- K3Pu3TeS8 (space group R-3m): r2SCAN+rVV10 magnetization M 1.00 Bohr magnetons per atom
- Co4AuGa5 (space group #123): r2SCAN magnetization M 0.00 Bohr magnetons per atom